Calculated properties

Within r2SCAN with HSE06's shift, In0.6Sn0.24Si0.16Ox glass (remark: a learned potential made the glass) is found to have a refractive index at 633 nm of 1.993.
InGaAlOx glass (In:Ga:Al = 68:25:7) was studied in r2SCAN with HSE06's shift (remark: a learned potential made the glass), where its refractive index at 633 nm equals 2.037.